DFT results

Calculations on F2 H4 P2 Sn1 (C2/m) with r2SCAN+D3(BJ) yield a smallest first-neighbour distance of hydrogen of 1.405 Å and a maximum first-shell bond length around hydrogen of 1.412 Å.